Simulation summary

Q: What does HSE give for V_O + 2 H near the a-HfO2/a-SiO2 interface (at a depth of 2.7 Å in amorphous HfO2 from interface 1) (remark: one site in one model; a metastable level; the glass itself may hold the carrier; this method missed its lab check)?
A: The (+2/+1) charge transition level above the VBM of amorphous HfO2 is 4.68 eV, the (0/-1) charge transition level above the VBM of amorphous HfO2 is 5.08 eV and the (-1/-2) charge transition level above the VBM of amorphous HfO2 is 4.63 eV.